DFT results

Crystal  Symmetry  Case  Functional  Remark  Surface formation energy [J/m²]
PbTi₂O₆  Pbcn, no. 60  (021) surface plane  r²SCAN  -  1.1
Ti₃Si  P4₂/n, no. 86  (130) surface plane  GGA-PBEsol  -  2.2
Tb3Ga8  C2/m  (10-7) surface  r²SCAN  -  0.9
Ti₄V₃Mn₅  Amm2, no. 38  (011) surface plane  r²SCAN  -  2.2
Fe₇Co₄Ga  P1̄, no. 2  (001) surface plane  r²SCAN  -  2.3
ordered CdSe₀.₈S₀.₂  P3m1, no. 156  (101̄1) surface plane  r²SCAN+rVV10  perhaps lowered by a distortion  0.5
SrIn₂O₄  Pnma, no. 62  (001) surface plane  r²SCAN+rVV10  -  1.4
CaTe₂O₅  P2₁/c, no. 14  (110) surface plane  r²SCAN  -  0.4
ZrNb2Pd9  I4/mmm  (114) surface  r²SCAN  -  2.0
HfTa₃N₆  P2₁/m, no. 11  (102̄) surface plane  r²SCAN  -  1.5
SmNi2Sb2  P4/nmm  (201) surface, no spin  r²SCAN+rVV10  -  1.2
MgGa₂SnN₄  Pmn2₁, no. 31  (010) surface plane  r²SCAN  -  1.7
AgAlS₂  P3m1, no. 156  (202̄1) surface plane  r²SCAN+rVV10  -  0.6
Mg3Ga2Se6  R3  (11-23) surface  r²SCAN+rVV10  -  0.5
La₂ThSe₅  Pnma, no. 62  (011) surface plane  r²SCAN  -  0.6
Rh₂CoAl  Fm3̄m, no. 225  (110) surface plane  r²SCAN  -  2.1
Cu₂BeGeSe₄  I4̄, no. 82  (101) surface plane  r²SCAN  -  0.5
Ag₂MgSiTeS₃  Cm, no. 8  (001) surface plane  r²SCAN  may be polar  0.9
Hf₃SnC  Cmcm, no. 63  (010) surface plane  r²SCAN  -  1.8
Mg₂MnFe₃  P6₃/mmc, no. 194  (101̄2) surface plane  r²SCAN  -  1.6
C8N2F4  P212121  (110) surface  r²SCAN+rVV10  -  0.2
Cu₆Zn₂Ge  P1̄, no. 2  (122) surface plane  r²SCAN  -  1.2
CaCuAl₄  Cmcm, no. 63  (112) surface plane  r²SCAN+rVV10  -  1.2
EuGe2-type SrGe₂  -  (022̄1) surface plane  r²SCAN  -  0.7